DFT results

bare Cu(111), reaction HexSH → C6H13S* + H* (by S-H scission; HexSH = hexanethiol), 0.88 nm² cell | r2SCAN+rVV10 | transition-state Bader charge of the reacting S atom: -0.25 e | transition-state Bader charge of the reacting H atom: -0.04 e